Calculated properties

compound  symmetry  system  method  result
B8N7P  Pm  -1.6% uniaxial strain along [010]  GFN1-xTB (tight binding)  volume 6.6 Å³/atom
Ba4MgZnAs4  I222  -  PET-OMat-S (machine-learned potential)  bulk modulus 36 GPa
ZrSe2  -  sheet  LDA  calculated band gap 0.26 eV
Sc$_4$InGaN$_6$  No. 12  (001) biaxial strain, ε = -1.5%  PET-OMat-S+D3(BJ) (machine-learned potential)  energy relative to the unstrained cell 5.908 meV/atom; mean in-plane stress, positive in tension -5.892 GPa
Mg$_3$Cd$_4$SeTe$_6$  No. 8  -  PBEsol  lattice constant a 14.98 Å; lattice constant b 4.530 Å; lattice constant c 13.54 Å; density 4.966 g/cm³; mean distance to the nearest neighbour 2.735 Å; β of the conventional cell 95.69 °
Ti$_6$Fe$_{16}$Sn$_7$  No. 225  -  PBE  formation energy 0.06 eV/atom
HfSn$_3$S$_8$  No. 166  -  PET-OMat-S+D3(BJ) (machine-learned potential)  volume 22.9 Å³/atom
Be$_3$CaO$_4$  No. 121  -  PBE  bulk modulus 146 GPa